Simulation summary

r2SCAN gives a neutral Be interstitial (Be_i) in trigonal ordered Na0.5Li0.5BeAs in P-3m1 (54-atom supercell) (remark: doubtful: the moment doesn't fit the electron count, so bands are partly filled on this k-mesh) a M_tot per cell of 0.750 μ_B and a maximum local spin moment of 0.170 μ_B.
r2SCAN predicts that neutral antisite Zr on the Mn sublattice (Zr_Mn) in rhombohedral MnZrO3 in R3c (40-atom supercell) has a M_tot per cell of 3 μ_B and a maximum local spin moment of 4.457 μ_B.
r2SCAN gives a Nb dopant on a Pb site (Nb_Pb) in rock-salt lead(II) telluride (site fraction 1/16) a M_tot per cell of 3 μ_B and a maximum local spin moment of 2.380 μ_B.
PBEsol gives a P dopant on an O site (P_O) in monoclinic Sr2Bi2O2S3 in C2/m (site fraction 1/6) a M_tot per cell of 1 μ_B and a maximum local spin moment of 0.462 μ_B.